Calculated properties

SCAN+rVV10 gives the Pb_Ga defect in rhombohedral YPt4GaAl2 (R-3m) (1 of 4 replaced) (remark: doubtful: it includes the strain energy of another functional's geometry) a substitution energy of 3.56 eV. r2SCAN+D3(BJ) predicts that a neutral Cu-on-S antisite in Cu3VS2Te2 (Cmm2) (32-atom cell) has a net spin magnetisation per cell of 1 Bohr magnetons and a largest local magnetic moment (spin contribution) of 0.878 Bohr magnetons. PET-MAD-S 1.6 (machine-learned potential) predicts that orthorhombic Fr4ZrTe4 (Fmm2) has a cell volume per atom of 53.3 Å3/atom. r2SCAN+rVV10 gives the neutral O_i defect in rhombohedral Sc2Co3Ga (R-3m) (pure-element reservoirs, 24-atom supercell) (remark: doubtful: it includes the strain energy of another functional's geometry) an E_form of -4.70 eV. B1WC gives trigonal RbMgIrCl6 (P312) a calculated widest gap in the density of states around E_F of 3.696 eV and a calculated electronic gap between occupied and empty levels of 3.696 eV. DFT (PBEsol) gives the Ag_In defect (8-fold site) in tetragonal La3YIn4 (P4/mmm) (1 of 16 replaced) a mean density of states in a window of roughly ±0.4 eV centred on E_F of 0.765 states/eV per atom. HSE06 hybrid DFT predicts that the (001) facet of monoclinic CuBiO3 (P2_1/c) (12.6 Å thick layer) has a calculated band gap of 1.87 eV. r2SCAN meta-GGA gives the Ge_Al defect (site 2 of 6) in triclinic Re4Al11 (P-1) (9.09% Ge doping) a mean density of states in a window of roughly ±0.4 eV centred on E_F of 0.094 states/eV per atom.